Calculated properties

When substitutional copper (Cu<sub>Si</sub>) in elemental silicon (charge -1, no free-carrier scattering, 1e20 defects/cm³) is calculated with HSE06 (partly with r²SCAN force constants) + T-matrix and Boltzmann transport (remark: the same calculation in r2SCAN missed its lab check on dopants that give free carriers; rough, as its electronic state depends on the k-points; the force constants are rough), the mean phonon-defect scattering rate τ⁻¹ at 1 THz from the mass perturbation V<sub>M</sub> alone is 0.044 ns⁻¹, the mean phonon-defect scattering rate τ⁻¹ at 1.5 THz from the mass perturbation V<sub>M</sub> alone is 0.26 ns⁻¹, the mean phonon-defect scattering rate τ⁻¹ at 2 THz from the mass perturbation V<sub>M</sub> alone is 1.1 ns⁻¹, the mean phonon-defect scattering rate τ⁻¹ at 3 THz from the mass perturbation V<sub>M</sub> alone is 17 ns⁻¹, the mean phonon-defect scattering rate τ⁻¹ at 4 THz from the mass perturbation V<sub>M</sub> alone is 62 ns⁻¹ and the mean phonon-defect scattering rate τ⁻¹ at 6 THz from the mass perturbation V<sub>M</sub> alone is 31 ns⁻¹.

When anatase TiO<sub>2</sub> co-doped with 1 P on Ti and 1 N on O sites per 8 formula units (lowest arrangement found, stress-free, space group P1) is calculated with HSE06 on r²SCAN+rVV10 geometries (remark: not checked against measurements), the calculated band-gap energy is 3.46 eV.

When a surface Zn atom (bonded to 3 O, and to O of the adsorbate; 1.5 Å below the adsorbate-free surface's top heavy atom) beside intact adsorbed AlMe2(OiPr) on bare amorphous InGaZnO4 (coverage 0.86 per nm²) is calculated with r²SCAN ΔSCF on r²SCAN+rVV10 geometries (remark: its lab check passed, but had no case like this; one small patch, and a learned potential made the glass; its calibration, in a metal, may not carry over), the zinc 2p3/2 ionisation energy referred to the adsorbate-free surface's vacuum level after calibration against a single measured line is 1027.25 eV.

We ran PBEsol ΔSCF on HSE06+D3(BJ) geometries on a Se atom (bonded to 3 W at 2.50 to 2.55 Å; 3.1 Å from the defect's centre; 1.7 Å into the monolayer WSe2 from the interface) at a Se vacancy (charge -1; spin moment 1 μB; 1.6 Å into the monolayer WSe2 from the interface) in a stack of a-HfO<sub>2</sub> on monolayer WSe<sub>2</sub> (remark: atoms' shifts narrowly missed their lab check; one small model of the interface) and found that its Se 3d chemical shift due to initial-state effects, relative to the same atom in the defect-free system is -0.31 eV and its Se 3d chemical shift due to final-state effects, relative to the same atom in the defect-free system is 0.00 eV.

When Rh<sub>2</sub>YSi<sub>2</sub> (I4/mmm) (r2SCAN structure) is calculated with r²SCAN + spin-orbit coupling + Boltzmann transport with a constant relaxation time (remark: the same calculation in r2SCAN missed its lab check on Hall coefficients for a constant mean free path), the weak-field ordinary Hall coefficient at 295 K with the magnetic field along the a axis is 6.65 ×10⁻¹⁰ m³/C, the ordinary weak-field Hall coefficient at 295 K with the field along the c axis (negative for electron-like carriers) is 6.44 ×10⁻¹⁰ m³/C and the directional mean of the ordinary Hall coefficient for ω<sub>cτ</sub> ≪ 1 at 295 K (R<sub>H</sub> < 0 for electrons) is 6.58 ×10⁻¹⁰ m³/C.

When the reaction N-Si(SiCl3)Cl2* + NH3 → N-Si(SiCl3)Cl(NH2)* + HCl (co-reactant's ligand exchange; following N-H* + Si2Cl6 → N-Si(SiCl3)Cl2* + HCl; the grafted Si is bonded to one NH of the surface; SiCl3 = trichlorosilyl) on β-Si<sub>3</sub>N<sub>4</sub>(0001) surface with 6.0 NH<sub>2</sub>/nm² and 6.0 NH/nm² (1.50 nm² cell) is calculated with rev-vdW-DF2//r²SCAN+rVV10 (remark: not checked against measurements), the adsorption energy before reaction, E(adsorbed) − E(separated) is -0.50 eV, the reaction energy from separated reactants to separated products is 0.39 eV, the best-site reaction energy including product desorption, from separated reactants to separated products (best of the sites found) is 0.23 eV, the reaction energy to the adsorbed product state, referenced to the separated reactants, before desorption is 0.02 eV and the E<sub>des</sub> (product) is 0.37 eV.

When HNMe2 adsorbed on bare GaAs(110) (coverage 0.74 per nm², intact) is calculated with r²SCAN+rVV10, the net QTAIM charge of the adsorbate is 0.10 e and the adsorption-induced vacuum level shift is -0.70 eV.

When polar orthorhombic (Pca21) Hf0.5Zr0.5O2 with Sr on 9.38% of the cation sites and compensating vacancies on 4.69% of the O sites (stress-free, one quasi-random Zr15Hf14Sr3O61 cell, single domain, axis 1 the long one and 3 along the polarization as counted from fluorite) is calculated with HSE06 (remark: not checked against measurements), the C11 is 292 GPa, the C22 is 341 GPa, the C33 is 353 GPa, the C23 is 120 GPa, the C13 is 102 GPa and the C12 is 118 GPa.